formula	space group	case	method	remark	result
TaNb3N4	No. 38	neutral tantalum antisite on the niobium site (site 2 of 3), 24-site supercell	HSEsol	-	calculated gap between filled and empty levels 0.000 eV
Ba2SrIn2As4	No. 2	-	rev-vdW-DF2	-	calculated gap between filled and empty levels 0.148 eV
CaPb3Zr4O12	No. 1	neutral vacant zirconium site (site 3 of 4), 40-site supercell	r2SCAN	-	calculated gap between filled and empty levels 1.617 eV
Hf2SnSSe5	Cm	-	rVV10	-	calculated gap between filled and empty levels 0.000 eV
cubic SrSi2	-	aluminum-on-silicon substitution, 1 in every 16 substituted	r2SCAN	-	calculated gap between filled and empty levels 0.000 eV
orthorhombic CuGeO3	-	tellurium-on-copper substitution, 1 in every 8 substituted	r²SCAN+D3(BJ)-ATM	not the ground state	calculated gap between filled and empty levels 0.120 eV
Zn6S5Se	No. 8	neutral interstitial zinc, 36-site supercell	r2SCAN	-	calculated gap between filled and empty levels 1.014 eV
Ga7AlAs2Sb6	No. 8	neutral vacant arsenic site (next to 4 Ga), 32-site supercell	HSE06	-	calculated gap between filled and empty levels 0.000 eV
Cs2V5O13	No. 107	-	r²SCAN+D3(BJ)	-	calculated gap between filled and empty levels 0.886 eV
CuTa2O6	Imm2	Ag substituting for Cu, 1 in 4	PBE0	-	calculated gap between filled and empty levels 0.858 eV; largest spin moment on one atom 0.713 μB
In4PAs2Sb	No. 121	-	r2SCAN	-	calculated gap between filled and empty levels 0.191 eV
Pd2SeS3	No. 7	neutral vacant palladium site (site 2 of 2), 24-site supercell	optB88-vdW	-	calculated gap between filled and empty levels 0.000 eV
Hg5S2Te3	No. 119	arsenic-on-sulfur substitution, 1 in every 10 substituted	PBEsol	doubtful: it relaxed to a cell whose proportions differ from the given one's by over 8%	calculated gap between filled and empty levels 0.000 eV
ScVO3	No. 62	neutral fluorine at an interstitial site, 40-site supercell	LC-ωPBE	-	calculated gap between filled and empty levels 6.315 eV; net spin moment of the cell 15 μB; largest spin moment on one atom 1.673 μB
Cs2TiF6	No. 225	vanadium-on-titanium substitution, 1 in every 4 substituted	HSE06	-	calculated gap between filled and empty levels 3.372 eV; net spin moment of the cell 1 μB; largest spin moment on one atom 0.954 μB
In5Ga2P3Sb4	Cm	neutral Ga vacancy (site 2 of 2), 42-atom cell	PBEsol	-	calculated gap between filled and empty levels 0.000 eV
Cd3Hg2Se5	No. 160	copper-on-cadmium substitution (site 3 of 3), doped with 8.33% copper	PBEsol	doubtful: the moment doesn't fit the electron count, so bands are partly filled on this k-mesh	calculated gap between filled and empty levels 0.000 eV
Ga5PAs3Sb	No. 8	tin-on-antimony substitution, 1 in every 5 substituted	SG4	-	calculated gap between filled and empty levels 0.000 eV
CaScAuSe3	No. 11	indium-on-calcium substitution, 1 in every 4 substituted	r2SCAN	-	calculated gap between filled and empty levels 0.000 eV
SnSi4C	No. 156	-	WC	-	calculated gap between filled and empty levels 0.000 eV
PbSnSe2	No. 129	chlorine-on-selenium substitution (next to 1 Pb and 5 Sn), doped with 12.5% chlorine	LDA	-	calculated gap between filled and empty levels 0.000 eV
Zn2SiO4-V	No. 74	cobalt-on-silicon substitution, 1 in every 4 substituted	HSE06	-	calculated gap between filled and empty levels 1.648 eV; net spin moment of the cell 5 μB; largest spin moment on one atom 3.181 μB
stannite Cu2ZnGeSe4	-	mercury-on-zinc substitution, 1 in every 4 substituted	vdW-DF2	-	calculated gap between filled and empty levels 0.000 eV
Li2B2S5	No. 63	carbon-on-boron substitution, 1 in every 8 substituted	PBEsol	-	calculated gap between filled and empty levels 0.375 eV